Calculated properties

Crystal  Symmetry  Case  Functional  Surface energy [J m-2]
RuZnB₄  #25  (110)-oriented surface, film thickness 9.8 Å  DFT (PBE)  0.94